SrSnP$_{2}$O$_{8}$ in #12 by PBEsol (remark: without LO-TO splitting) -> highest zone-center phonon 1176 cm-1
Hf$_{4}$Pd in #139, with the lattice vectors of Ti$_{4}$Pd by PBEsol (remark: without LO-TO splitting) -> highest zone-center phonon 214 cm-1
Cu$_{2}$HgSiSSe$_{3}$ in #8 by r2SCAN (remark: without LO-TO splitting) -> highest zone-center phonon 463 cm-1
Ti$_{3}$Sn in #221, uniaxial strain ε = +1% along [111] by HSEsol (remark: without LO-TO splitting) -> highest zone-center phonon 267 cm-1
Fe$_{4}$Ga$_{3}$ in #139 by PET-OMat-S (machine-learned potential) (remark: without LO-TO splitting) -> highest zone-center phonon 258 cm-1
Ir$_{2}$TiAl$_{4}$ in #166, with the lattice vectors of Ir$_{2}$CuAl$_{4}$ by r2SCAN (remark: without LO-TO splitting) -> highest zone-center phonon 422 cm-1
Be$_{2}$Si$_{2}$PSb$_{3}$ in #5 by PBEsol (remark: without LO-TO splitting) -> highest zone-center phonon 571 cm-1
Ti$_{3}$Pt$_{3}$PbSi$_{2}$ in #44 by r2SCAN (remark: without LO-TO splitting) -> highest zone-center phonon 349 cm-1